Simulation summary

Within DFT (r2SCAN), O2Ti (space group P4_2/mnm) (rutile-type structure, in tension along [001], other stresses relaxed) (remark: past the first instability in r2SCAN) is found to have a true axial stress σt under 1% tensile strain of 3.92 GPa, a true axial stress σt under 2.5% tensile strain of 9.31 GPa, a true axial stress σt under 5% tensile strain of 17.2 GPa, a true axial stress σt under 7.5% tensile strain of 23.9 GPa, a true axial stress σt under 10% tensile strain of 29.4 GPa and a true axial stress σt under 12.5% tensile strain of 34.2 GPa.
Within DFT-PBEsol, Al2Pt (space group Fm-3m) (fluorite-type structure, under a constant hydrostatic tension of 2 GPa, in tension along [100], other stresses relaxed, stress and strain counted from the hydrostatic state) is found to have a true axial stress σt under 1% tensile strain of 0.91 GPa, a true axial stress σt under 2.5% tensile strain of 2.17 GPa, a true axial stress σt under 5% tensile strain of 4.16 GPa and a true axial stress σt under 7.5% tensile strain of 6.01 GPa.
Within DFT-PBEsol, an ordered alloy with Ca substituting for 1 of 16 Ru atoms in Ru (space group P6_3/mmc) (neutral Ru15Ca cell of symmetry P-6m2, in tension along [0001], other stresses relaxed) is found to have a true axial stress σt under 1% tensile strain of 4.32 GPa, a true axial stress σt under 2.5% tensile strain of 10.3 GPa, a true axial stress σt under 5% tensile strain of 18.5 GPa, a true axial stress σt under 7.5% tensile strain of 24.5 GPa, a true axial stress σt under 10% tensile strain of 28.0 GPa and a true axial stress σt under 12.5% tensile strain of 30.0 GPa.
Within DFT-PBEsol, CSi (space group P6_3mc) (wurtzite structure, in tension along [10-10], other stresses relaxed) is found to have a true axial stress σt under 1% tensile strain of 4.69 GPa, a true axial stress σt under 2.5% tensile strain of 11.5 GPa, a true axial stress σt under 5% tensile strain of 22.2 GPa, a true axial stress σt under 7.5% tensile strain of 31.8 GPa, a true axial stress σt under 10% tensile strain of 40.1 GPa and a true axial stress σt under 12.5% tensile strain of 46.9 GPa.
Al3Sc (space group Pm-3m) (L12 structure, in uniaxial strain normal to (111), lateral lattice held) was studied in RPBE, where its true axial stress σt under 1.2% tensile strain equals 2.02 GPa, its true axial stress σt under 3% tensile strain equals 4.62 GPa, its true axial stress σt under 6% tensile strain equals 7.96 GPa, its true axial stress σt under 9% tensile strain equals 10.3 GPa, its true axial stress σt under 12% tensile strain equals 12.0 GPa and its true axial stress σt under 15% tensile strain equals 12.9 GPa.
Within RPBE, an ordered alloy with Ta on 1 of 16 W sites in W (space group Im-3m) (neutral W15Ta cell of symmetry Pm-3m, in tension along [100], other stresses relaxed) is found to have a true axial stress σt under 15% tensile strain of 27.8 GPa, a true axial stress σt under 17.5% tensile strain of 27.7 GPa and a true axial stress σt under 20% tensile strain of 25.4 GPa.
KO3Ta (space group Pm-3m) (cubic perovskite structure, in tension along [111], other stresses relaxed) was studied in DFT (r2SCAN) (remark: run without spin, though a magnetic state lies lower at the highest stress; past the first instability in r2SCAN), where its true axial stress σt under 30% tensile strain equals 63.4 GPa, its true axial stress σt under 32.5% tensile strain equals 66.6 GPa, its true axial stress σt under 35% tensile strain equals 69.4 GPa, its true axial stress σt under 37.5% tensile strain equals 71.8 GPa, its true axial stress σt under 40% tensile strain equals 73.8 GPa and its true axial stress σt under 42.5% tensile strain equals 75.2 GPa.
HfSi2 (space group Cmcm) (C49 structure, axes c < a < b, in tension along [100], other stresses relaxed) was studied in DFT (r2SCAN) (remark: past the first instability in r2SCAN), where its true axial stress σt under 25% tensile strain equals 23.4 GPa.